First-principles data

With PBE0@PBE, we obtain for Se substituting for S (site 1 of 2) in KS (P-62m) (1 in 18) a theoretical largest energy gap near the Fermi level of 3.274 eV and a theoretical E$_{LUMO}$ − E$_{HOMO}$ of 3.274 eV. Calculations on Cu$_4$Ti$_3$Si$_4$ (#71) with SOGGA11 yield a density of electronic states g(E) within roughly 0.4 eV on either side of the Fermi level of 0.586 states/eV per atom.